We ran DFT-r2SCAN on BaPtRhO6 (P312) and found that its gap slope with pressure is -1.7 meV/GPa, its calculated gap slope with log volume is 0.16 eV, its calculated least direct gap slope with log volume is -0.20 eV, its log moment slope with log volume is 0.18 and its hydrostatic bulk modulus is 93.7 GPa.
When CsOsTaO6 (Imma) is calculated with DFT-r2SCAN, the mean Bader basin volume (Cs) is 35.8 Å³, the mean Bader basin volume (Os) is 9.9 Å³, the mean Bader basin volume (Ta) is 9.0 Å³ and the mean Bader basin volume (O) is 13.9 Å³.
We ran DFT-HSE06 on Cd$_2$CaCl$_6$ (R3) and found that its calculated band gap is 5.02 eV.
When (C$_6$H$_8$N$_2$)(C$_6$Br$_2$F$_4$) (P$\bar{1}$) is calculated with r²SCAN+rVV10, the electron mass (at 15° from a) is 1.7 m_e and the electron mass (at 16° from the normal to the ac plane) is 2.5 m_e.